Simulation summary

orthorhombic Ir6Zr2HfSc3 (Cmmm) by LDA (remark: doubtful: it includes the strain energy of another functional's geometry) -> energy relative to the composition-weighted average of ScHfIr2 and ScZrIr2 in their P4/mmm forms 1.928 meV per atom